Computed values

EuRu4Sb12 (space group Im-3, No. 204) | DFT (r2SCAN) | elastic modulus c11: 194 GPa | elastic modulus c12: 54.9 GPa | elastic modulus c44: 41.2 GPa
MgCo2(PO4)2F2 (space group P-1, No. 2) | r²SCAN+U | elastic modulus c11: 202 GPa | elastic modulus c12: 47.2 GPa | elastic modulus c13: 60.6 GPa | elastic modulus c22: 231 GPa | elastic modulus c23: 54.1 GPa | elastic modulus c33: 138 GPa
Sr2MgAu4Al3 (space group P-4m2, No. 115) | DFT (r2SCAN) | elastic modulus c11: 107 GPa | elastic modulus c12: 47.9 GPa | elastic modulus c13: 67.9 GPa | elastic modulus c33: 91.5 GPa | elastic modulus c44: 24.8 GPa | elastic modulus c66: 19.1 GPa
BaAg3F12 (space group R-3c, No. 167) | DFT (r2SCAN) (remark: elastically unstable) | elastic modulus c11: 39.6 GPa | elastic modulus c12: 26.6 GPa | elastic modulus c13: 7.5 GPa | elastic modulus c33: 41.7 GPa | elastic modulus c44: 0.1 GPa | elastic modulus c14: 5.1 GPa
Li2SnSe3 (space group Cc, No. 9) | r²SCAN+rVV10 | elastic modulus c11: 45.1 GPa | elastic modulus c12: 22.0 GPa | elastic modulus c13: 21.5 GPa | elastic modulus c22: 43.7 GPa | elastic modulus c23: 20.2 GPa | elastic modulus c33: 56.5 GPa
AgGaCl4 (silver tetrachlorogallate) (space group I-4, No. 82) | r²SCAN+rVV10 | elastic modulus c11: 16.5 GPa | elastic modulus c12: 9.6 GPa | elastic modulus c13: 12.6 GPa | elastic modulus c33: 17.9 GPa | elastic modulus c44: 4.7 GPa | elastic modulus c66: 3.4 GPa
C8H10KNO6S (space group P-1, No. 2) | r²SCAN+rVV10 | elastic modulus c24: -0.8 GPa | elastic modulus c25: 0.6 GPa | elastic modulus c26: 3.2 GPa | elastic modulus c34: 2.3 GPa | elastic modulus c35: 2.6 GPa | elastic modulus c36: -0.2 GPa
BaMn2Se3 (space group Cmcm, No. 63) | r²SCAN+rVV10 | elastic modulus c11: 88.6 GPa | elastic modulus c12: 34.7 GPa | elastic modulus c13: 31.7 GPa | elastic modulus c22: 76.8 GPa | elastic modulus c23: 26.1 GPa | elastic modulus c33: 81.9 GPa
NbRu6Ga5 (space group Cmmm) | DFT (r2SCAN) | elastic modulus c44: 120 GPa | elastic modulus c55: 110 GPa | elastic modulus c66: 92.5 GPa
NiAl2O4 (space group Cm) | r²SCAN+U | elastic modulus c46: -31.9 GPa
quadruple perovskite DyCu3Fe4O12 | r²SCAN+U | elastic modulus c11: 346 GPa | elastic modulus c12: 145 GPa | elastic modulus c44: 104 GPa
Sr2NiUO6 (space group P21/c) | r²SCAN+U | elastic modulus c44: 61.8 GPa | elastic modulus c55: 54.5 GPa | elastic modulus c66: 49.5 GPa | elastic modulus c15: -1.6 GPa | elastic modulus c25: 0.2 GPa | elastic modulus c35: 2.5 GPa